Calculated properties

[RPBE ΔSCF on r²SCAN+rVV10 geometries] pristine TiN(100), Ta atom (in C12H29N3Ta; bonded to 3 N, and to N of the surface) of the adsorbed product of the step Ta(NtBu)(NEt2)3 → Ta(NtBu)(NEt2)2* + NEt2*, coverage 0.86 × 10¹⁴ cm⁻² (remark: not checked against measurements; the product may have lower forms; less sure for a transition metal in a compound): core-level Ta 4f7/2 binding-energy shift (relative to Ta bonded to 4 N in gaseous Ta(NtBu)(NEt2)3, after adding the adsorbate-free surface's work function) = -2.02 eV
[RPBE ΔSCF on r²SCAN+rVV10 geometries] bare θ-TaN(0001), ending in Ta, surface Ta atom (bonded to 3 N, and to O of the adsorbate; level with the adsorbate-free surface's top heavy atom) beside reacted EtOH (split into C2H5O (on Ta) and H (on Ta)), coverage 1.12 × 10¹⁴ cm⁻² (remark: its lab check passed, but had no case like this; the surface is metastable, as it has a lower form; other products may be lower): EB(Ta 4f7/2) − EB(substrate Ta 4f7/2) = -0.51 eV
[PBEsol ΔSCF on r²SCAN+rVV10 geometries] AlN(101̄0) slab with each top Al terminated by a single NH₂ and each top N by a single H, Ta atom (in H7N3Ta; bonded to 3 N, and to 2 N of the surface) of the adsorbed product of the step N-H* + N-Ta(NH2)4* → (N)2Ta(NH2)3* + NH3 (earlier: TaCl5 binds at N-H and loses Cl as HCl, then NH3 replaces the grafted group's Cl with NH2, releasing HCl (four times)), coverage 1.08 × 10¹⁴ cm⁻² (remark: not checked against measurements; one NH2 had gained or lost an atom beforehand, which the equation doesn't show; the product may have lower forms; less sure for a transition metal in a compound): Ta 4f7/2 binding energy shift relative to Ta bonded to 5 Cl in gas-phase TaCl₅ = -5.32 eV